Crystal, Space group, System, Theory, Remark, Highest zone-center phonon frequency [cm⁻¹]
stannic sulfide, -, 2D form, DFT (PBE), without LO-TO splitting, 345
GaInO6Y2, P-6m2, -, MACE-MPA-0 (machine-learned potential), without LO-TO splitting, 689
WV3O8, C2/m, -, MACE-MPA-0 (machine-learned potential), without LO-TO splitting, 730
CsCl-type ruthenium monoaluminide, -, "ε_[001] = -1.6%, uniaxial", PET-MAD-S 1.6 (machine-learned potential), without LO-TO splitting, 326
AlC6Ta5, Pmmm, -, PET-MAD-S 1.6 (machine-learned potential), without LO-TO splitting, 695
Ca3O4Zn, Pm-3m, -, rigid-ion Morse (force field), without LO-TO splitting, 576
fluorite-type CoSi2, Fm-3m, +0.8% biaxial strain in the (001) plane, rev-vdW-DF2, without LO-TO splitting, 335
CoNiRu, Cm, -, SevenNet-0 (machine-learned potential), without LO-TO splitting, 289
ordered Sc0.5Al0.5N, R-3m, "ε_[11-20] = +3%, uniaxial", DFT (PBEsol), without LO-TO splitting, 671
AlIn2Sb3, I-4m2, +1% isotropic strain within the (001) plane, r2SCAN meta-GGA, without LO-TO splitting, 304
LiBPbO4, I-4, -, SevenNet-l3i5+D3(BJ) (machine-learned potential), without LO-TO splitting, 875
AlGaO3, R3c, "-3% [0001] uniaxial strain, lateral dimensions fixed", SevenNet-l3i5 (machine-learned potential), without LO-TO splitting, 713
HgMg2Te6Zn3, P3m1, -, PET-MAD-S 1.6 (machine-learned potential), without LO-TO splitting, 291
P4SeS5, Cm, at 2 GPa, PET-MAD-S 1.6+D3(BJ) (machine-learned potential), without LO-TO splitting, 456
As2Se3, -, "sheet, +0.8% biaxial strain in its plane", DFT (PBEsol), without LO-TO splitting, 289
bismuth trisulfide, R-3m, +0.75% isotropic strain within the (0001) plane, rev-vdW-DF2, without LO-TO splitting, 254